Si–Si bond oxidation by H$_{2}$O$_{2}$ in the presence of NH$_{3}$ in water (SiH$_{2}$(SiH$_{3}$)-SiH$_{3}$ cluster model of Si), 3 extra waters included explicitly, relative to the preassociated etchant at 1 M, multistep oxidation path | ωB97M-V/C-PCM//B3LYP-D4 (remark: this method missed its lab check; the change with temperature is unreliable) | log10 of the per-bond transition state theory rate in s⁻¹ at 80 °C with 1 M preformed etchant complex -2.0
the aqueous cleavage of the Hf-O bond of Hf(OH)3-OHf(OH)3 (a cluster model of HfO2) by OH⁻, 1 further explicit water, etchant at 1 mol/L, hydrolysis | r²SCAN-D4/SMD//B3LYP-D4 (remark: this method missed its lab check; the change with temperature is unreliable; the metal has fewer neighbors than in many solids, so may react far more easily than its film; the metal may hold too few waters; with so few waters the separated reactants lie too high, so the etchant seems too reactive; ωB97M-V's barriers on metals are below measured ones; forms with a further bridge, which can be much lower, were left out) | log₁₀(k$_{TST}$/s⁻¹) per bond (80 °C, [etchant] = 1 M) 5.1